Simulation summary

crystal; symmetry; functional; result
Hf2GaN; R3m; DFT-PBEsol; "electronic density of states near the Fermi level (within about 0.2 eV) 0.335 states/eV per atom; mean Fermi velocity ⟨vF⟩ 5.246 10⁵ m/s; GH 107.0 GPa; Hill Young's modulus EH 264.4 GPa; single-crystal elastic constant C11 312.1 GPa; single-crystal elastic constant C12 88.17 GPa"
CaC2; P42/mnm; DD-r2SCANH; theoretical energy band gap 4.43 eV